Simulation summary

## cubic spinel zinc germanate, 300 K
r2SCAN results
lattice thermal conductivity: 11 W/(m K)
isotopically pure lattice thermal conductivity: 11 W/(m K)
lattice thermal conductivity in 100 nm grains: 6.1 W/(m K)
lattice thermal diffusivity: 3.5 mm²/s
isochoric heat capacity: 3.10 MJ/(m³ K)
heat capacity weighted anharmonic linewidth percent of frequency: 2.5

## monoclinic CuNb(PO4)2 (space group P2_1/m), 600 K
r2SCAN results
lattice thermal conductivity (a): 1.7 W/(m K)
lattice thermal conductivity (b): 2.1 W/(m K)
lattice thermal conductivity (c): 1.7 W/(m K)

## monoclinic Sc4N2S3 (space group C2/m), 300 K
r2SCAN results
lattice thermal conductivity: 9.2 W/(m K)
isotopically pure lattice thermal conductivity: 9.2 W/(m K)
lattice thermal conductivity in 100 nm grains: 6.0 W/(m K)
lattice thermal diffusivity: 4.7 mm²/s
isochoric heat capacity: 1.96 MJ/(m³ K)
heat capacity weighted anharmonic linewidth percent of frequency: 0.98

## Ho2Be2SiO7 (space group P-421m), at 600 K
r2SCAN results
lattice thermal conductivity (a): 3.8 W/(m K)
lattice thermal conductivity (b): 3.8 W/(m K)
lattice thermal conductivity (c): 4.0 W/(m K)

## trigonal BaCaAg2P2 (space group P-3m1), 300 K
r2SCAN results
lattice thermal conductivity: 2.6 W/(m K)
isotopically pure lattice thermal conductivity: 2.6 W/(m K)
lattice thermal conductivity in 100 nm grains: 2.0 W/(m K)
lattice thermal diffusivity: 1.5 mm²/s
isochoric heat capacity: 1.69 MJ/(m³ K)
heat capacity weighted anharmonic linewidth percent of frequency: 2.0

## monoclinic Ba6Te5S (space group C2/m), 600 K
r²SCAN+rVV10 results
lattice thermal conductivity (a): 1.7 W/(m K)
lattice thermal conductivity (b): 1.5 W/(m K)
lattice thermal conductivity (c): 1.7 W/(m K)

## hexagonal CaPdTe (space group P6_3/mmc), 300 K
r2SCAN results
lattice thermal conductivity (a): 1.4 W/(m K)
lattice thermal conductivity (b): 1.4 W/(m K)
lattice thermal conductivity (c): 0.74 W/(m K)

## catamarcaite (Cu6GeWS8), 600 K
r2SCAN results
lattice thermal conductivity: 2.7 W/(m K)
isotopically pure lattice thermal conductivity: 2.7 W/(m K)
lattice thermal conductivity in 100 nm grains: 1.6 W/(m K)
lattice thermal diffusivity: 1.3 mm²/s
isochoric heat capacity: 2.13 MJ/(m³ K)
heat capacity weighted anharmonic linewidth percent of frequency: 6.3

## orthorhombic NiPtO4 (space group Cmmm), 600 K
r²SCAN+U results
lattice thermal conductivity: 15 W/(m K)
isotopically pure lattice thermal conductivity: 15 W/(m K)
lattice thermal conductivity in 100 nm grains: 11 W/(m K)
lattice thermal diffusivity: 4.2 mm²/s
isochoric heat capacity: 3.63 MJ/(m³ K)
heat capacity weighted anharmonic linewidth percent of frequency: 1.8

## InSbTe3 (space group R3m), at 300 K
r²SCAN+rVV10 results
lattice thermal conductivity: 0.75 W/(m K)
isotopically pure lattice thermal conductivity: 0.75 W/(m K)
lattice thermal conductivity in 100 nm grains: 0.64 W/(m K)
lattice thermal diffusivity: 0.59 mm²/s
isochoric heat capacity: 1.27 MJ/(m³ K)
heat capacity weighted anharmonic linewidth percent of frequency: 5.7

## Ag6SiO4(SeO4) (space group I41/amd), at 300 K
r2SCAN results
lattice thermal conductivity (a): 1.1 W/(m K)
lattice thermal conductivity (b): 1.1 W/(m K)
lattice thermal conductivity (c): 1.2 W/(m K)

## monoclinic MgZn2TeO6 (space group C2/c), 300 K
r2SCAN results
lattice thermal conductivity (a): 9.7 W/(m K)
lattice thermal conductivity (b): 12 W/(m K)
lattice thermal conductivity (c): 14 W/(m K)